{"compound": "InAs", "system": "(001) film, about 14 Å thick, with Bi for the outermost As", "method": "MS2", "work function [eV]": 4.54}
{"compound": "PdSn", "space_group": "Pnma", "system": "(100) surface, 12.3 Å film", "method": "GGA-PBE", "work function [eV]": 4.32}
{"compound": "Fe1 Se1", "system": "As_Se defect in a sheet, doped with 25% arsenic", "method": "DFT-LDA", "remark": "doubtful", "work function [eV]": 4.47}
{"compound": "cubic ZrN", "system": "(110) face, 14.5 Å slab", "method": "GGA-PBEsol", "work function [eV]": 2.86, "experimental value": "ZrN (Fm-3m): work function 3.9 eV"}
{"compound": "orthorhombic Ge6 Hf1 Ta2", "space_group": "#21", "system": "(001) face, 6.8 Å slab", "method": "GGA-PBEsol", "work function [eV]": 4.39}
{"compound": "tetragonal O2 Ru1", "space_group": "#136", "system": "(001) face, 6.2 Å slab", "method": "GGA-PBEsol", "work function [eV]": 4.50, "experimental value": "O2 Ru1 (P42/mnm): work function 4.9 eV"}
{"compound": "monoclinic Se4 Sn1 Ti1", "space_group": "#10", "system": "2D sheet, 1 monolayer", "method": "GGA-PBE", "work function [eV]": 5.64}
{"compound": "rhombohedral Cd2 S1 Se1", "space_group": "#166", "system": "(11-20) face, 5.9 Å slab", "method": "GGA-PBE", "work function [eV]": 4.94}
{"compound": "IrNiGe2", "space_group": "Pmn21", "system": "(100) surface, 3.6 Å film", "method": "PW91", "work function [eV]": 4.60}
{"compound": "rhombohedral C5 Ta2 Zr3", "space_group": "#166", "system": "(100) face, 5.6 Å slab", "method": "GGA-PBE", "work function [eV]": 4.67}
{"compound": "rhombohedral C1 Ge1", "space_group": "#166", "system": "(11-20) face, 9.8 Å slab", "method": "DFT-LDA", "work function [eV]": 4.78}
{"compound": "monoclinic Pd1 Pt1 Si2", "space_group": "#11", "system": "(010) face, 5.3 Å slab", "method": "DFT-LDA", "work function [eV]": 4.97}
{"compound": "Mo1 S3 Te1 W1", "system": "Ta_W defect in a sheet, doped with 16.7% tantalum", "method": "r²SCAN", "remark": "doubtful", "work function [eV]": 5.93}
{"compound": "tetragonal Pd2 Sb2 Y1", "space_group": "#129", "system": "(100) face, 8.9 Å slab", "method": "r2SCAN+rVV10", "work function [eV]": 4.24}
{"compound": "cubic In1 Li1", "space_group": "#221", "system": "(110) face, 18.9 Å slab", "method": "r²SCAN", "work function [eV]": 3.56}
{"compound": "monoclinic Ge1 Ni1 Pt1 Si1", "space_group": "#4", "system": "(100) face, 4.9 Å slab", "method": "r²SCAN", "work function [eV]": 4.76}